When a Ta$_6$Nb$_5$V$_3$B$_8$C$_8$(1 0 0) slab (Cm) is calculated with r²SCAN (remark: on the first side of (100), O next to Nb, H to C), the r2SCAN final-state (FS) energy of H$_2$O split into neighbouring adsorbates is -0.20 eV.
When a ThAl$_2$(1 0 3) slab (I4$_1$/amd) is calculated with r²SCAN, the surface energy is 1.50 J m-2.
When Ba$_{20}$Bi$_3$Sc$_8$O$_{28}$ (Pmmm) is calculated with r²SCAN, the theoretical density is 5.72 g cm⁻³, the ΔE vs. competing phases is 13 meV atom⁻¹, the cohesion energy is 5.70 eV/atom and the density of states at the Fermi level is 0.08 per eV per atom.
We ran r²SCAN on ThPt$_3$ (P6$_3$/mmc) and found that its E$_f$ is -1.15 eV/atom.
We ran r²SCAN+rVV10 on LaIr (Cmcm) and found that its E$_f$ is -0.70 eV/atom.
We ran r²SCAN on ScAs$_5$O$_{14}$ (P2$_1$) and found that its incompressibility is 55 GPa.
When BaThP$_2$ (R$\bar{3}$m) is calculated with r²SCAN, the E$_f$ is -1.59 eV/atom.
We ran r²SCAN on Li$_3$CdSbO$_5$ (P$\bar{1}$) and found that its net spin moment is 0.00 μB per atom.
We ran r²SCAN+U on Ca8Ni15SiO24(O2)8 (Pm) and found that its ΔE vs. competing phases is 142 meV atom⁻¹.
We ran r²SCAN on Zn$_3$Sn(CN$_2$)$_4$ (C2) and found that its E$_f$ is -0.01 eV/atom.
When CdPtW3Se12 (P312) is calculated with HSE06+D3, the E$_f$ is -0.02 eV/atom.
We ran r²SCAN on ZnAl$_2$ZrN$_4$ (Pc) and found that its incompressibility is 179 GPa.
We ran GGA-PBEsol on BaSr$_2$Sc$_6$Zr$_6$Sb$_6$S$_3$ (Immm) and found that its surface energy of the most stable facet and termination is 0.46 J m-2 and its work function Φ for the most stable facet and termination is 1.56 eV.
When RbKCuVSe$_4$ (F222) is calculated with HSE06, the computed smallest direct band-gap energy E$_g$,dir is 2.14 eV.
We ran r²SCAN on Sc$_2$Hf$_3$Ir$_3$Cu$_2$Sn$_2$Sb$_3$ (R3m) and found that its ε$_∞$ (r2SCAN) is 17.02.
We ran HSE06 with spin-orbit coupling where it matters, at 300 K on BaCa2Pb4S7 (C2/m) (carriers: holes) and found that its density of states effective mass of holes calculated with the HSE06 hybrid functional is 0.55 mₑ.
We ran r²SCAN on Fe$_4$Ni$_5$Al$_{10}$ (I4/m) and found that its theoretical density is 5.60 g cm⁻³, its ΔE vs. competing phases is 29 meV atom⁻¹, its cohesion energy is 4.57 eV/atom and its density of states at the Fermi level is 0.37 per eV per atom.
When Cu2BeGeSe4 (I-42m) is calculated with the study of doping limits (r²SCAN, against HSE06's band edges), the n-type doping limit (E$_{CBM}$ − E$_F$) is 0.40 eV and the Fermi-level limit for hole doping, measured upward from the top of the valence band is -0.10 eV.
We ran r²SCAN on ZnAlCrSe$_4$ (Imma) and found that its V/N is 21.0 A^3/atom.
We ran r²SCAN+D4 on FrLiAl$_4$Sb$_2$Te$_4$ (C2) and found that its theoretical density is 4.62 g cm⁻³ and its ΔE vs. competing phases is 20 meV atom⁻¹.
We ran derived from a search for surface states (r²SCAN) on Mg$_2$ZnO$_3$ (P$\bar{3}$m1) and found that its surface band gap as a percentage of the bulk gap at the semi-local level is 86 %.
When Tc$_6$CoIr$_3$ (P2$_1$/m) is calculated with r²SCAN, the ΔE vs. competing phases is 32 meV atom⁻¹ and the density of states at the Fermi level is 0.60 per eV per atom.
We ran r²SCAN on Fe$_5$GaB$_2$ (I4/mcm) and found that its modulus of rigidity (G) is 109 GPa and its Young's modulus of elasticity is 273 GPa.
We ran r²SCAN+rVV10 on Pd$_2$V$_5$Mo$_2$N$_6$ (P3m1) and found that its modulus of rigidity (G) is 165 GPa and its Young's modulus of elasticity is 420 GPa.